Simulation summary

According to Boltzmann equation in r2SCAN, with Ag's mass set to 197, AgGdTe$_2$ (P$\bar{4}$2$_1$m) (temperature: 300, mass of: Ag, mass: 197.0) (remark: without scattering by spins) has a b-direction κ$_{ph}$ at room temperature from the Peierls–Boltzmann equation at the r²SCAN level, with one element assigned a different atomic mass of 0.78 W m-1 K-1 and a lattice thermal conductivity along the c axis at room temperature (BTE, r2SCAN, one element's mass modified) of 0.72 W m-1 K-1.
According to Boltzmann equation in r2SCAN+rVV10, with Cs's mass set to 300, MnCs$_2$Te$_2$ (Ibam) (temperature: 300, mass of: Cs, mass: 300.0) (remark: without scattering by spins) has a b-direction κ$_{ph}$ at room temperature from the Peierls–Boltzmann equation at the r²SCAN level, with one element assigned a different atomic mass of 0.28 W m-1 K-1 and a lattice thermal conductivity along the c axis at room temperature (BTE, r2SCAN, one element's mass modified) of 0.96 W m-1 K-1.
According to Boltzmann equation in r2SCAN, with Gd's mass set to 89, FeGd$_3$O$_6$ (Cmc2$_1$) (temperature: 300, mass of: Gd, mass: 89.0) (remark: without scattering by spins) has a b-direction κ$_{ph}$ at room temperature from the Peierls–Boltzmann equation at the r²SCAN level, with one element assigned a different atomic mass of 3.81 W m-1 K-1 and a lattice thermal conductivity along the c axis at room temperature (BTE, r2SCAN, one element's mass modified) of 6.27 W m-1 K-1.
According to Boltzmann equation in r2SCAN+rVV10, with Te's mass set to 32.1, CrTeBr (Pmmn) (temperature: 300, mass of: Te, mass: 32.1) (remark: without scattering by electrons or spins; metallic, and in good metals electrons carry most of the heat; the lattice part leaves out scattering by electrons, so may be too high) has a b-direction κ$_{ph}$ at room temperature from the Peierls–Boltzmann equation at the r²SCAN level, with one element assigned a different atomic mass of 6.87 W m-1 K-1 and a lattice thermal conductivity along the c axis at room temperature (BTE, r2SCAN, one element's mass modified) of 1.10 W m-1 K-1.
At the Boltzmann equation in r2SCAN, with Te's mass set to 300 level, GaY$_2$Te (R$\bar{3}$m) (temperature: 300, mass of: Te, mass: 300.0) (remark: without scattering by electrons; metallic, and in good metals electrons carry most of the heat; the lattice part leaves out scattering by electrons, so may be too high) shows a b-direction κ$_{ph}$ at room temperature from the Peierls–Boltzmann equation at the r²SCAN level, with one element assigned a different atomic mass of 4.21 W m-1 K-1 and a lattice thermal conductivity along the c axis at room temperature (BTE, r2SCAN, one element's mass modified) of 5.07 W m-1 K-1.
According to Boltzmann equation in r2SCAN, with In's mass set to 37.7, Sc2InO (Cmcm) (temperature: 300, grain: 20, mass of: In, mass: 37.7) (remark: without scattering by electrons; metallic, and in good metals electrons carry most of the heat; the lattice part leaves out scattering by electrons, so may be too high) has a b-direction κ$_{ph}$ at room temperature from the Peierls–Boltzmann equation at the r²SCAN level, with one element assigned a different atomic mass of 6.53 W m-1 K-1, a lattice thermal conductivity along the c axis at room temperature (BTE, r2SCAN, one element's mass modified) of 21.12 W m-1 K-1 and a mean LTC at room temperature and 20 nm grain size from BTE calculations with the r2SCAN meta-GGA after changing one element's atomic mass of 7.08 W m-1 K-1.
At the Boltzmann equation in r2SCAN, with Cr's mass set to 200 level, CrP2O7 (P21) (temperature: 300, mass of: Cr, mass: 200.0) (remark: without scattering by spins) shows a b-direction κ$_{ph}$ at room temperature from the Peierls–Boltzmann equation at the r²SCAN level, with one element assigned a different atomic mass of 2.86 W m-1 K-1 and a lattice thermal conductivity along the c axis at room temperature (BTE, r2SCAN, one element's mass modified) of 3.87 W m-1 K-1.
According to Boltzmann equation in r2SCAN, with Te's mass set to 183.8, NiTeO$_4$ (P2/c) (temperature: 300, mass of: Te, mass: 183.8) (remark: without scattering by spins) has a b-direction κ$_{ph}$ at room temperature from the Peierls–Boltzmann equation at the r²SCAN level, with one element assigned a different atomic mass of 11.49 W m-1 K-1 and a lattice thermal conductivity along the c axis at room temperature (BTE, r2SCAN, one element's mass modified) of 16.11 W m-1 K-1.